## Ta(CH₃OH)(NH)* → Ta(NH)* + CH₃OH* on TaN(101̄1) (ε phase, N-term.)
RPBE//rev-vdW-DF2 results
transition-state energy relative to the adsorbed reactant: 0.90 eV

## tmm ligand loss from Ru(tmm)(CO)* to give Ru(CO)* and tmm* on Ru(101̄5), tmm: trimethylenemethane
r2SCAN+rVV10//rev-vdW-DF2 results
remark: the same calculation in rev-vdW-DF2 missed its lab check
transition-state energy relative to the adsorbed reactant: 0.82 eV

## surface decomposition of MoOBr* to MoO* + Br* on the Si termination of tetragonal-phase MoSi₂(112)
optB88-vdW//rev-vdW-DF2 results
remark: the same calculation in rev-vdW-DF2 missed its lab check
transition-state energy relative to the adsorbed reactant: 0.60 eV

## the reaction CCN* → CN* + C* on Rh(111)
optB88-vdW//rev-vdW-DF2 results
remark: the same calculation in rev-vdW-DF2 missed its lab check
transition-state energy relative to the adsorbed reactant: 1.31 eV

## elementary step AlH(CH₂CHCH₂)* → Al(CH₂CHCH₂)* + H* at the Al/Ni-terminated (110) surface of NiAl
RPBE//rev-vdW-DF2 results
transition-state energy relative to the adsorbed reactant: 0.09 eV

## loss of one F atom from adsorbed IrF₆ to the Ir(111) surface, leaving IrF₅* and F*, at a CH₃ precoverage of 5.8 per nm², cell cross-section 1.03 nm^2
RPBE//rev-vdW-DF2 results
remark: the saddle has no imaginary mode on a rigid slab
transition-state energy relative to the adsorbed reactant: 0.78 eV
transition-state energy relative to the gas-phase reactant: 0.06 eV
ΔETS relative to the clean surface (gas-phase reference for both): 0.79 eV

## surface reaction CH₂NH₂_ads → CH₂_ads + NH₂_ads on CoSi₂(111), Si termination
optB88-vdW//rev-vdW-DF2 results
remark: the same calculation in rev-vdW-DF2 missed its lab check
transition-state energy relative to the adsorbed reactant: 0.63 eV

## the reaction cyclo[C(CH3)CH2CH2CHCHCH]* → cyclo[C(CH3)CH2CHCHCHCH]* + H* on Mo(110)
r2SCAN+rVV10//rev-vdW-DF2 results
remark: the same calculation in rev-vdW-DF2 missed its lab check
transition-state energy relative to the adsorbed reactant: 0.29 eV
transition-state energy relative to the gas-phase reactant: -2.65 eV